[PBEsol] Mg2ZnO3 in Immm, +3.6% shear strain between [010] and [100] (remark: without LO-TO splitting): highest-frequency Γ mode without LO–TO splitting = 489 cm-1
[PET-OMAD-S (machine-learned potential)] InGa5Sb6 in R3, -2% biaxial strain in the (0001) plane (remark: without LO-TO splitting): highest-frequency Γ mode without LO–TO splitting = 223 cm-1
[r²SCAN] tetragonal Y3Co2Ga in P4/mmm (remark: without LO-TO splitting): highest-frequency Γ mode without LO–TO splitting = 187 cm-1
[PET-MAD-S 1.6 (machine-learned potential)] cubic LiMgPtSb in F-43m (remark: without LO-TO splitting): highest-frequency Γ mode without LO–TO splitting = 329 cm-1
[PBEsol] monoclinic Li3PTeSe3 in Cm (remark: without LO-TO splitting): highest-frequency Γ mode without LO–TO splitting = 423 cm-1
[r²SCAN] Cr3Si-type Nb3Rh, +0.5% [110] uniaxial strain (remark: without LO-TO splitting): highest-frequency Γ mode without LO–TO splitting = 300 cm-1
[r²SCAN] cubic CaAg5 in F-43m (remark: without LO-TO splitting): highest-frequency Γ mode without LO–TO splitting = 238 cm-1
[PBEsol] orthorhombic Li2BaSnTe2Se2 in Fmm2, same cell size and shape as Li2SrSnTe2Se2 (remark: without LO-TO splitting): highest-frequency Γ mode without LO–TO splitting = 330 cm-1
[MEAM (force field)] α′-CoFe, under biaxial strain of -2.4% in the (110) plane (remark: without LO-TO splitting): highest-frequency Γ mode without LO–TO splitting = 334 cm-1
[PBEsol] cubic ReMn2Ga in Fm-3m (remark: without LO-TO splitting): highest-frequency Γ mode without LO–TO splitting = 314 cm-1
[PET-OMat-S (machine-learned potential)] tetragonal Fe2CoGe in P4/mmm, under biaxial strain of -0.5% in the (100) plane (remark: without LO-TO splitting): highest-frequency Γ mode without LO–TO splitting = 281 cm-1
[PET-OMAD-S (machine-learned potential)] rhombohedral Al7As2Sb5 in R3m, +2% [11-20] uniaxial strain (remark: without LO-TO splitting): highest-frequency Γ mode without LO–TO splitting = 349 cm-1